Calculated properties

LiYAuGa in F-43m, #216 by r²SCAN => Li–Ga nearest-neighbor distance 2.87 Å, Li–Y nearest-neighbor distance 2.87 Å, Y–Au nearest-neighbor distance 2.87 Å
VMo<sub>2</sub>C<sub>2</sub> in R-3m, #166 by r²SCAN => Mo–C nearest-neighbor distance 2.09 Å, V–C nearest-neighbor distance 2.10 Å
CsNaNbOF5 in Pbcn by r²SCAN => Nb–O nearest-neighbor distance 1.75 Å, Nb–F nearest-neighbor distance 1.95 Å, Na–F nearest-neighbor distance 2.24 Å, Cs–F nearest-neighbor distance 2.96 Å
MgZr<sub>2</sub>C in R-3m, #166 by r²SCAN => Zr–C nearest-neighbor distance 2.29 Å, Mg–Zr nearest-neighbor distance 3.30 Å
FeNi<sub>2</sub>Zn in I4/mmm, #139 by r²SCAN => Fe–Ni nearest-neighbor distance 2.49 Å, Ni–Zn nearest-neighbor distance 2.49 Å
Cs<sub>3</sub>Mg<sub>2</sub>PuBr<sub>9</sub> in P-3m1, #164 by r2SCAN+U => Mg–Br nearest-neighbor distance 2.66 Å, Pu–Br nearest-neighbor distance 2.97 Å, Cs–Br nearest-neighbor distance 3.90 Å
V<sub>13</sub>Mo<sub>3</sub> in Amm2, #38 by r²SCAN => V–Mo nearest-neighbor distance 2.54 Å, smallest vanadium–vanadium separation d<sub>min</sub> 2.55 Å
Sc<sub>8</sub>As<sub>3</sub>P<sub>3</sub>S in R-3m, #166 by r²SCAN => Sc–P nearest-neighbor distance 2.63 Å, Sc–S nearest-neighbor distance 2.64 Å, Sc–As nearest-neighbor distance 2.70 Å
AgCrO<sub>2</sub>F<sub>2</sub> in P2<sub>1</sub>/m, #11 by r2SCAN+U => Cr–O nearest-neighbor distance 1.60 Å, Cr–F nearest-neighbor distance 1.89 Å, Ag–O nearest-neighbor distance 2.11 Å
MgV<sub>2</sub>O<sub>2</sub>F<sub>6</sub> in P1, #1 by r2SCAN+U => V–O nearest-neighbor distance 1.64 Å, Mg–F nearest-neighbor distance 1.89 Å, V–F nearest-neighbor distance 1.89 Å
Y<sub>5</sub>SnSe<sub>5</sub> in C2/m, #12 by r2SCAN+rVV10 => Y–Se nearest-neighbor distance 2.84 Å, Y–Sn nearest-neighbor distance 2.91 Å
SrAuZn in P-6m2, #187 by r²SCAN => Au–Zn nearest-neighbor distance 2.61 Å, Sr–Au nearest-neighbor distance 3.37 Å
C5H8LiNO4 in P1 by r2SCAN+rVV10 => N–H nearest-neighbor distance 1.03 Å, C–H nearest-neighbor distance 1.09 Å, C–O nearest-neighbor distance 1.24 Å, Li–O nearest-neighbor distance 1.85 Å
As2FeNb2Ru in #6 by r²SCAN => Nb–Fe nearest-neighbor distance 2.42 Å, Fe–As nearest-neighbor distance 2.43 Å, Nb–Ru nearest-neighbor distance 2.53 Å
MgMo<sub>2</sub>Si<sub>2</sub> in P4/mbm, #127 by r²SCAN => smallest silicon–silicon separation d<sub>min</sub> 2.40 Å, Mo–Si nearest-neighbor distance 2.53 Å, Mg–Si nearest-neighbor distance 2.60 Å
YScTa<sub>2</sub>Ge<sub>2</sub> in P4mm, #99 by r²SCAN => Ta–Ge nearest-neighbor distance 2.76 Å, Sc–Ge nearest-neighbor distance 2.88 Å, Y–Ge nearest-neighbor distance 2.93 Å
PdSeIBr in P-1, #2 by r2SCAN+rVV10 => Se–Br nearest-neighbor distance 2.41 Å, Pd–Se nearest-neighbor distance 2.43 Å, Pd–I nearest-neighbor distance 2.68 Å
MnCu5Au4 in C2/m by r²SCAN => Cu–Au nearest-neighbor distance 2.61 Å, smallest copper–copper separation d<sub>min</sub> 2.66 Å, Mn–Cu nearest-neighbor distance 2.71 Å
NdY<sub>3</sub>S<sub>6</sub> in P2<sub>1</sub>/m, #11 by r²SCAN => Y–S nearest-neighbor distance 2.66 Å, Nd–S nearest-neighbor distance 2.90 Å
Sr<sub>4</sub>CaY<sub>3</sub>Te<sub>8</sub> in R-3m, #166 by r2SCAN+rVV10 => Y–Te nearest-neighbor distance 3.12 Å, Ca–Te nearest-neighbor distance 3.14 Å, Sr–Te nearest-neighbor distance 3.26 Å
Cs<sub>3</sub>CaCe<sub>3</sub>S<sub>8</sub> in R-3m, #166 by r2SCAN+rVV10 => Ce–S nearest-neighbor distance 2.76 Å, Ca–S nearest-neighbor distance 2.85 Å, Cs–S nearest-neighbor distance 3.48 Å
Rb<sub>2</sub>Co[B<sub>6</sub>O<sub>7</sub>(OH)<sub>6</sub>]<sub>2</sub>·4H<sub>2</sub>O in P-1, #2 by r2SCAN+U => H–O nearest-neighbor distance 0.97 Å, B–O nearest-neighbor distance 1.35 Å, Co–O nearest-neighbor distance 2.09 Å, Rb–O nearest-neighbor distance 2.85 Å
Sc<sub>3</sub>HfNi<sub>8</sub> in R3m, #160 by r²SCAN => smallest nickel–nickel separation d<sub>min</sub> 2.41 Å, Hf–Ni nearest-neighbor distance 2.81 Å, Sc–Ni nearest-neighbor distance 2.81 Å
VW<sub>2</sub>Mo<sub>3</sub> in Cmmm, #65 by r²SCAN => smallest molybdenum–molybdenum separation d<sub>min</sub> 2.70 Å, V–Mo nearest-neighbor distance 2.70 Å, W–Mo nearest-neighbor distance 2.71 Å